DFT results

| Formula | Space group | Case | Method | Result |
|---|---|---|---|---|
| tetragonal MgBaSi | P4/nmm, #129 | V(Ba)^{0}, Ba-rich | r²SCAN | formation energy E_f 2.47 eV |
| Mg4B6O13 | I-43m | - | r²SCAN | theoretical direct band gap 5.79 eV |
| sulvanite copper niobium sulfide | - | Cl(S) | r²SCAN with HSE06 band edges | (1+/0) donor level above the valence band 1.71 eV; (1+/0) donor level below the conduction band 0.92 eV; (0/1-) acceptor level above the valence band 2.59 eV; (0/1-) acceptor level below the conduction band 0.04 eV |
| CuAlTeSe | Cc | (11-1) surface, ending in Cu over Se, from the bulk band edges | HSE | electron affinity (EA) 3.43 eV |